Formula; Space group; Case; Theory; Remark; Result
AlGa3TiO8; Cm, #8; at 5 GPa; PET-MAD-S 1.6 (machine-learned potential); -; volume 10.5 Å³ per atom
Cs2ThBr3Cl2I; Fmm2, #42; -; r²SCAN; doubtful: the cell and its end members may not have kept one structure; energy of mixing from Cs2ThBr5I and Cs2ThCl5I in the I4mm structure -0.492 meV/atom
RbKAuSb; P21/m, #11; on the lattice of RbKAuAs; r²SCAN; -; lowest optical phonon at the zone centre (negative if imaginary) 41.03 cm⁻¹
ordered Ta2W0.5Mo0.5; P4/mmm, #123; -; r²SCAN; -; resistivity times mean free path, ρλ (along c) 11.89 10⁻¹⁶ Ω m²
Sc3Ru2Pt; Cmmm; on the lattice of Sc3Ru2Ni; PBEsol; -; "electron-phonon coupling constant λ 0.136; electrons' mean free path at 300 K 25.86 nm"
Mg3Zn3SnO8; C2/m, #12; -; optB88-vdW; doubtful: it includes the strain energy of another functional's geometry; energy of formation -2.18 eV per atom
In2Al5As7; I-4m2; -; PBEsol; doubtful; static permittivity 13.0
Mg4Al; Immm, #71; -; PBEsol; -; volume 21.1 Å³ per atom
ordered HgSe0.75Te0.25; Amm2, #38; -; HSE06; -; energy of formation -0.30 eV per atom
VRh2; Cmcm, #63; -; r²SCAN; -; density of states within about 0.2 eV of the Fermi level 1.046 states/eV per atom
IrCoZnGa; F-43m, #216; -; PBEsol+DMFT; -; "largest lasting moment of a d shell in the paramagnet 0.247 μB; largest instantaneous moment of a d shell 1.402 μB; mass enhancement of the quasiparticles 1.441"
ordered YTe0.5Se0.5; R3m, #160; -0.75% uniaxial strain along [11-20]; HSE12s; -; calculated band gap 0.00 eV